Computed values

* HfTaMoC3 (P-3m1), at 20 GPa: DFT (r2SCAN) density of states within about 0.4 eV of the Fermi level 0.312 states/eV per atom
* Ti3MoS7Se (P3m1), uniaxially strained by +1.2% along [11-20]: PBE+D3(BJ) (remark: doubtful) density of states within about 0.4 eV of the Fermi level 0.336 states/eV per atom
* Cu2PI (P-6m2): DFT (LDA) density of states within about 0.4 eV of the Fermi level 0.363 states/eV per atom
* EuCoPdAl9 (P-6m2): DFT (PBEsol) density of states within about 0.4 eV of the Fermi level 0.530 states/eV per atom, spin polarisation near the Fermi level 45.69 %, largest spin moment on one atom 6.614 μB
* PdNi3GeSi (Pmma): DFT (PBE) density of states within about 0.4 eV of the Fermi level 0.579 states/eV per atom
* Ta2W4CN5 (P3m1): revPBE density of states within about 0.4 eV of the Fermi level 0.360 states/eV per atom
* Pd8Ge3Si (Pmm2): DFT (LDA) density of states within about 0.4 eV of the Fermi level 0.442 states/eV per atom
* Hf3Ti5N8 (P4mm): LDA (VWN) density of states within about 0.4 eV of the Fermi level 0.407 states/eV per atom
* Hf2Ag (Fmmm): MS2 density of states within about 0.4 eV of the Fermi level 0.482 states/eV per atom
* W2ReO9 (Cmmm), uniaxially strained by +0.75% along [100]: DFT (LDA) (remark: doubtful) density of states within about 0.4 eV of the Fermi level 0.141 states/eV per atom
* HfWO4 (Pmn2_1), +2.4% (001) biaxial strain, out-of-plane dimension fixed: DFT (r2SCAN) density of states within about 0.4 eV of the Fermi level 0.406 states/eV per atom
* HfTi5Si6 (Pmmm), at 10 gigapascals: DFT (PBEsol) density of states within about 0.4 eV of the Fermi level 0.533 states/eV per atom
* TaMoS4 (P-3m1), +1.6% (10-10) biaxial strain, out-of-plane dimension fixed: PBE+D3(BJ) density of states within about 0.4 eV of the Fermi level 0.317 states/eV per atom, energy relative to the unstrained cell 3.503 meV/atom, mean in-plane stress, positive in tension 2.112 GPa
* W3MoTe8 (Pm), +1.5% uniaxial strain along [001]: LDA+SOC density of states within about 0.4 eV of the Fermi level 0.324 states/eV per atom
* La3MnAl2O9 (P4/mmm): DFT (PBE) (remark: doubtful) density of states within about 0.4 eV of the Fermi level 0.093 states/eV per atom, spin polarisation near the Fermi level 1.57 %
* HfV4S5Se5 (P3m1): rSCAN density of states within about 0.4 eV of the Fermi level 0.480 states/eV per atom, spin polarisation near the Fermi level 71.65 %, largest spin moment on one atom 1.278 μB